the aqueous equilibrium [Zn(H2O)6]²⁺ + C2H4NO2⁻ ⇌ [Zn(C2H4NO2)(H2O)4]⁺ + 2 H2O, ligand, in any protonation state: acetohydroxamate by ωB97M-V/SMD//B3LYP-D4 with no outer waters (remark: this method missed its lab check; the method's mean absolute error on like measurements is 8.1 log units) → decadic logarithm of the complexation constant at 25 °C 16.4, standard-state reaction Gibbs free energy (25 °C) -93.9 kJ/mol
aqueous complexation reaction [In(NH₂OH)(H₂O)₅]3+ + NH₂OH = [In(NH₂OH)₂(H₂O)₄]3+ + H₂O, ligand, in any protonation state: hydroxylamine by ωB97M-V/SMD//B3LYP-D4 with 12 explicit outer waters (remark: this method missed its lab check; the method's mean absolute error on like measurements is 1.8 log units) → decadic logarithm of the complexation constant at 25 °C 1.1, standard-state reaction Gibbs free energy (25 °C) -6.2 kJ/mol